Simulation summary

[AM05] Al5P2As3 (R3m), (11-20) surface, 8.0 Å film (remark: doubtful: it includes the strain energy of another functional's geometry): surface energy σ = 0.8 J/m2
[PET-OMat-S (machine-learned potential)] Al2CHf4N(11-20) (P-3m1), 8.0 Å thick film: surface energy σ = 2.0 J/m2
[DFT (LDA)] Mg2O3Zn(10-10) (P-3m1), 10.3 Å thick film: surface energy σ = 3.0 J/m2
[DFT (PBEsol)] As4Ga5Sb(010) (Cm), 6.1 Å thick film: surface energy σ = 0.7 J/m2
[DFT (r2SCAN)] AgInSn (Amm2), (010) surface, 8.7 Å film (remark: doubtful: it includes the strain energy of another functional's geometry): surface energy σ = 0.5 J/m2
[DFT (PBEsol)] CuMgSb2Sr(11-20) (P3m1), 8.9 Å thick film: surface energy σ = 0.6 J/m2
[PET-OMAD-S (machine-learned potential)] HfSi2Ti(010) (P21/m), 3.7 Å thick film: surface energy σ = 2.1 J/m2
[DFT (PBE)] N2NbV(110) (Cmc21), 11.8 Å thick film (remark: doubtful: it includes the strain energy of another functional's geometry): surface energy σ = 2.8 J/m2